We ran B3PW91 on C2H8ClNOSi (P-1, #2) and found that its calculated band gap is 7.1 eV.
We ran PET-MAD-S 1.6 (machine-learned potential) on Zn4Te2SSe (Cm, #8) and found that its formation energy is -0.7 eV/atom.
We ran r2SCAN+SOC on Ag8In3Sn (R3m) and found that its volume is 20 Å³/atom.
We ran LDA on gupeiite (Fe3Si) (+1.2% uniaxial deformation along [001]) and found that its net magnetic moment is 1.0 μB/atom. Experimentally, unstrained Fe3Si (D0_3, Fm-3m) has a saturation moment per atom of 1.27 μB (6.5 K, bulk, prepared at 800 C).